DFT results

formula & space group & system & method & remark & result \\
\hline
polar orthorhombic ZrO₂ (space group 29) with cation-site Sr at 3.12% and compensating O vacancies on 1.56% of the O sublattice & - & film orientation (001), biaxial strain -1%, one Zr₃₁SrO₆₃ SQS, switching path: uniform, polar ↔ spacer layer swap & r2SCAN+rVV10 & - & transition-state cell volume normalised by the number of cation sites 33.76 Å^3; calculated bandgap (at the transition state) 4.16 eV \\
magnesium interstitial in amorphous MgAl₂O₄ & - & q = +2 e, Fermi level in mid-gap, arithmetic mean over the global-minimum sites of the cells & PBEsol on r2SCAN geometries & not checked against measurements; a learned potential made the glass & formation energy with μ_Mg = E(bulk Mg) -1.97 eV; solution energy referenced to the isolated Mg atom -3.69 eV \\
amorphous InGaZnO₄ & - & In atom (neighbours O at 2.10, 2.11, 2.17 and 2.41 Å; nearest metal Zn at 2.98 Å; 2.06 Å from the defect) with the most spin in its sphere at an O vacancy (charge +1; the missing O was bonded to 2 In and 1 Ga; nearest metals In at 2.1 Å, In at 2.2 Å, Ga at 3.0 Å, In at 3.2 Å and Ga at 3.5 Å) & HSE06 on r2SCAN geometries & a learned potential made the glass; it may ionize in a larger cell; this form is never the stable one in HSE06 & s-channel spin population in the atom's projector augmented-wave sphere 0.172 electrons; p spin population ρp inside the atom's PAW sphere 0.073 electrons; atomic d spin population ρd within the PAW radius 0.001 electrons \\
the gas-phase reaction GeCl3(NH2) → GeCl2(NH2) + Cl & - & - & ωB97M-V//PBE0-D3(BJ) & - & bond dissociation enthalpy at 298 K 375.0 kJ mol⁻¹; ΔG (298 K, 1 bar) 334 kJ mol⁻¹; ΔG (500 K, 1 bar) 306 kJ mol⁻¹; ΔG (700 K, 1 bar) 277 kJ mol⁻¹ \\
chain-C6(ad) → CCCC(ad) + C2(ad) on the Al–Ni termination of NiAl(110) & - & chain-C6: a chain of bare carbon atoms & harmonic transition-state theory on rev-vdW-DF2 & this method missed its lab check on barriers & log10 of the forward rate coefficient in s⁻¹ at 200 °C -0.5; log10 of the forward rate coefficient in s⁻¹ at 300 °C 1.5; log10 of the forward rate coefficient in s⁻¹ at 400 °C 3.0; log10 kb (s⁻¹ per site, unit coverages) at 300 °C 4.3 \\
electron-induced ion-pair dissociation of gaseous Si₂F₆ into SiF₃⁺ and SiF₃⁻ & - & parent molecule: hexafluorodisilane & PBE0-D3(BJ)//ωB97X-D3(BJ) & not checked against measurements & reaction threshold energy from thermochemistry at 0 K 10.48 eV \\
first transition state in the aqueous cleavage of the In-O bond of In(OH)2(H2O)-OSi(OH)3 (a cluster model of a silicate of In) by F⁻ & - & 3 further explicit waters, etchant at 1 mol/L, a path on which the metal first binds the new group; at this point: In-F forms & B3LYP-D4/C-PCM & - & indium–oxygen separation along the bond to the leaving group 2.054 Å; imaginary frequency magnitude 93 cm-1; indium–fluorine separation along the forming bond 2.897 Å; attack angle relative to the bond to the leaving group 82 ° \\
orthorhombic Pca2_1 ZrO₂ doped with Sn on 6.25% of the cation sites, with uncompensated vacancies on 1.56% of the O sites & - & zero pressure, one Zr₃₀Sn₂O₆₃ SQS & r2SCAN+rVV10 & - & cell volume normalised by the number of cation sites 33.98 Å^3; d_polar, anion average, referenced to fluorite sites 0.276 Å \\
aluminium (Al) & Fm3̄m, no. 225 & cleavage along a (111) plane doped with Ir at Al sites, Γ_Ir = 3.63 nm⁻² (1 per 4 primitive 2D cells), cell charge q = 0, cleavage between atomic planes spaced by 2.30 Å, pre-cleavage state with Ir in the host & DFT (r2SCAN) & - & Bader charge on Ir -3.81 e; minimum Ir-Al distance 2.72 Å; length increase ΔL perpendicular to the sheet -0.19 Å \\
perovskite modification of CaHfO₃ & - & Pnma, stress-free, axes apc ≤ bpc ≤ cpc & r2SCAN+rVV10 & this method missed its lab check & soft-mode frequency along the a axis 91 cm-1; soft-mode wavenumber along b 192 cm-1; soft-mode frequency (E ∥ c) 192 cm-1; ratio of the soft-mode dielectric strength to the ionic permittivity along a 0.21; Δε_soft/ε_ion along b 0.26; soft-mode fraction of the ionic dielectric constant along c 0.26 \\
BCl₃ on the α-cristobalite SiO₂(101) facet with 4.9 F atoms per nm² & - & 0.61 intact molecules per nm² & rev-vdW-DF2//r2SCAN+rVV10 & not checked against measurements & Ead (negative values indicate attraction to the surface) -0.28 eV \\
gaseous SiFI3 & - & name: fluorotriiodosilane & r2SCAN-D4//ωB97X-D3(BJ) & not checked against measurements & EA_v 0.62 eV; adiabatic electron affinity EA_ad 1.79 eV; vertical detachment energy (VDE) of the anion 2.72 eV \\
clean Si(001)-(2×1) under −3.0% biaxial strain & - & reaction Ga (second layer) + Si (top layer) → Ga (top layer) + Si (second layer) (direct exchange between the top two layers; the two bonded atoms swap places directly, with no adatom or vacancy to help), periodic surface cell, 2.22 nm² & r2SCAN+rVV10 & - & zero-point correction to the activation barrier (from an intermediate) -0.04 eV; ΔE_ZPE of the reaction -0.01 eV \\
4H-SiC (P63mc) doped with 3.8×10²⁰ cm⁻³ B (0.781% of the Si sublattice) & - & neutral dopant in a periodic supercell, hexagonal site with 4 C neighbors, undoped r2SCAN lattice parameters, 3m site symmetry, without SOC & TASK on r2SCAN geometries & not checked against measurements; another form is close in energy, and other methods may prefer it & v_doped/v_undoped (band velocity at the Fermi surface, supercell folding corrected) 1.02; spectral weight retained by the unfolded band at EF 73 %; B character of the band at the Fermi surface 1.3 %; percentage contribution of the replaced atom to the undoped band at the Fermi level 0.2 % \\
hexagonal gallium mononitride & - & native N interstitial, charge -1, Cs symmetry, local vibrational mode: the highest of 5, mainly a stretch of N-N & DFT (r2SCAN) & - & fractional contribution to the kinetic energy of the mode from one nitrogen atom located 1.45 Å from the defect nitrogen 0.55; kinetic energy distribution (KED) fraction for the N atom in the defect 0.44; polar angle θ of the displacement relative to c (defect N) 49 ° \\
unimolecular gas-phase decomposition of BH(AsH₃) to BH + AsH₃ & - & - & B2GP-PLYP-D3(BJ)//ωB97X-D3(BJ) & not checked against measurements; a ground state's spin is unsure; a species has a lower, rearranged form; the neutral has a lower form & bond dissociation energy (BDE) at 0 K 0.40 eV \\
hafnium(IV) silicate (HfSiO₄) & I4₁/amd, no. 141 & Si-site vacancy, charge -3, spin 1/2, about Cs symmetry, nucleus: Hf with 8 O at 1.97 to 2.42 Å, 2.13 Å from the atom with the most spin & r2SCAN on HSE06 geometries & this charge is never the stable one; the isotropic part lacks core polarization & isotropic component of the ¹⁷⁷Hf hyperfine tensor 0.64 MHz; ¹⁷⁷Hf anisotropic hyperfine parameter b (A∥ = a + 2b) 1.40 MHz \\
unimolecular gas-phase decomposition of GaH₂(OH) to GaH₂ + OH & - & - & B2GP-PLYP-D3(BJ)//ωB97X-D3(BJ) & not checked against measurements & bond dissociation energy (BDE) at 0 K 4.62 eV \\
aqueous cleavage of the Si-Si bond of SiF-Si at a corner of a ten-atom cage cut from silicon and capped with H, as on a (111) face (a cluster model of silicon) by HF & - & 1 M etchant, 3 more waters treated explicitly, associative channel & r2SCAN-D4/SMD//B3LYP-D4 & this method missed its lab check & relative Gibbs energy of the pre-reactive complex (25 °C, separated reactants as zero) 26.6 kJ mol⁻¹; Gibbs activation energy ΔG‡ of TS1 measured from the separate reactants (2 H transfers with formation of the Si-F bond, 25 °C) 48.2 kJ mol⁻¹; Gibbs energy change from the separated reactants to the first intermediate (adduct) at 25 °C 50.8 kJ mol⁻¹; free energy of intermediate 2, with the bond cleaved and a new group on the centre, relative to the isolated reactants at 25 °C 89.5 kJ mol⁻¹; ΔG(TS3, H transfer) vs. separated reactants at 25 °C 103.9 kJ mol⁻¹; Gibbs energy ΔG of the post-reactive complex relative to the reactants at infinite separation (25 °C) -37.1 kJ mol⁻¹ \\
amorphous Ga-Zn-O with Ga:Zn = 2:1 & - & Ga atom (neighbours O at 1.82, 1.83, 1.90 and 1.93 Å; nearest metal Ga at 3.01 Å; 3.19 Å from the defect) at interstitial H (charge 0; as H on metal; nearest metals Zn at 1.7 Å, Zn at 2.8 Å, Ga at 3.2 Å, Ga at 3.3 Å and Ga at 3.4 Å) & DFT (r2SCAN) & a learned potential made the glass; this method's Ga and In couplings were 30 to 70% too small in two measured radicals; the isotropic part lacks core polarization; this form is never the stable one in HSE06 & isotropic ⁶⁹Ga hyperfine interaction A_iso -6.2 MHz; smallest-magnitude ⁶⁹Ga A-tensor principal value -5.9 MHz; ⁶⁹Ga HFC tensor principal value of intermediate magnitude -6.3 MHz; ⁶⁹Ga HFC tensor principal value of greatest magnitude -6.5 MHz \\
wurtzite-structure AlN containing 8.33 at.% magnesium and 4.17 at.% tantalum relative to total cations & - & zero pressure, one Al₄₂Mg₄Ta₂N₄₈ SQS & r2SCAN+rVV10 & this method missed its lab check & square of the thickness-mode electromechanical coupling factor kt 9.3 % \\
polar orthorhombic Hf₀.₅Zr₀.₅O₂ (space group 29) with cation-site Ga at 6.25% and compensating O vacancies on 1.56% of the O sublattice & - & single-domain (001) epitaxial film at -3% in-plane biaxial strain, single Hf₁₅Zr₁₅Ga₂O₆₃ SQS, 1 ∥ long axis, 3 ∥ polarization defined relative to the fluorite phase & r2SCAN+rVV10 & not checked against measurements & elastic constant C11 445 GPa; elastic constant C22 411 GPa; elastic constant C33 442 GPa; elastic constant C23 169 GPa; elastic constant C13 136 GPa; elastic constant C12 218 GPa \\
the gas-phase reaction Mn(iPr-fmd)2 → Mn(iPr-fmd) + iPr-fmd & - & iPr-fmd: N,N'-diisopropylformamidinato & a collision-limit estimate on r2SCAN-D4//PBE0-D3(BJ) & not checked against measurements & common logarithm of an upper bound on the high-pressure-limit rate constant in s⁻¹ at 200 °C -20.3; common logarithm of an upper bound on the high-pressure-limit rate constant in s⁻¹ at 300 °C -13.1; common logarithm of an upper bound on the high-pressure-limit rate constant in s⁻¹ at 400 °C -8.0 \\
O vacancy with added F near the interface of Al2O3 on Al0.25Ga0.75N(0001) & - & 0.8 Å inside the a-Al₂O₃ layer, measured from interface 1 with the Ga-face (0001) of Al₀.₂₅Ga₀.₇₅N & HISS & one site in one model; not checked against measurements & energy gain on capture of a free F atom (positive if bound) without change of the charge state +1 6.67 eV; energy cost of removing the bound F as a free atom with EF at the conduction band edge of Al₀.₂₅Ga₀.₇₅N 4.92 eV \\
reaction TiCpCl3(g) + 5/2 [AlI3]2(g) + 15/2 H2(g) → Al3Ti(s) + AlCp(g) + AlCl3(g) + 15 HI(g) & - & - & r2SCAN+rVV10//rev-vdW-DF2 & this method missed its lab check, putting depositions too far uphill & ZPE-uncorrected reaction energy (electronic energies only) 18.31 eV; reaction free energy ΔG(T = 200 °C, pi = 1 bar for each gas) 13.43 eV; reaction free energy ΔG(T = 300 °C, pi = 1 bar for each gas) 12.53 eV; reaction free energy ΔG(T = 400 °C, pi = 1 bar for each gas) 11.66 eV \\
anatase titanium(IV) oxide & - & Ni at the Ti position, ground-state configuration in each charge state & DFT (r2SCAN) & not checked against measurements & relaxation volume (charge state -1, electron reservoir at the VBM) -2.6 Å^3; relaxation volume (charge state -1, electron reservoir at the CBM) -2.0 Å^3 \\
H-terminated Si(100)-(2×1) (one H per dimer atom) & - & C atom (in C4F5; bonded to 2 F and C; 2.6 Å above the adsorbate-free surface's top heavy atom) of reacted hexafluorobutadiene (split into C4F5 (on Si) and F (on Si)), coverage = 0.85/nm2 & r2SCAN on r2SCAN+rVV10 geometries & other products may be lower & C Bader charge (ground state) 0.98 e \\
ScAl & Pm3̄m, no. 221 & H diffusing interstitially, tunneling neglected & r2SCAN + harmonic transition-state theory & not checked against measurements & deuterium-to-hydrogen diffusivity ratio at 100 °C 1.09; deuterium-to-hydrogen diffusivity ratio at 400 °C 0.86; deuterium-to-hydrogen diffusivity ratio at 800 °C 0.77 \\
NH₂ adsorption on Si-terminated MnP-type RhSi(011), axes ordered b < a < c & - & - & optB88-vdW//rev-vdW-DF2 & the same calculation in rev-vdW-DF2 missed its lab check & formation energy with NH₃(g) and H₂(g) as reference states -0.95 eV \\
aqueous [Co(C2H3O2)(OH)(H2O)4] & - & octahedral, quartet, ligand bound by 1 carboxyl O; ligand, in any protonation state: acetate & ωB97M-V/SMD//B3LYP-D4 with no outer waters & - & ε_HOMO -9.207 eV; E(LUMO) (may correspond to a diffuse state) 0.591 eV; solvation energy ΔE_solv in implicit solvent -160.0 kJ mol⁻¹; magnitude of the dipole moment 9.77 D \\
wurtzite Al₀.₇₅Sc₀.₂₅N with 18.8% Ca on the cation sublattice compensated by V_N on 6.25% of N sites & - & zero pressure, one Al₂₇Sc₁₂Ca₉N₄₅ SQS & r2SCAN+rVV10 & - & cell volume normalised by the number of cation sites 24.10 Å^3; c/a 1.308; u_avg (wurtzite internal parameter) 0.4618 \\
monoclinic (P21/c) HfO₂ with Gd on 3.12% and Sc on 3.12% of cation sites and compensating vacancies on 1.56% of O sites & - & zero pressure, one Hf₃₀GdScO₆₃ SQS & r2SCAN+rVV10 & - & direction-averaged clamped-strain static permittivity 17.1; ε_min^S (static, smallest principal value) 14.3; intermediate principal static κ at fixed strain 17.9; maximum principal static dielectric constant, strain-clamped 19.2 \\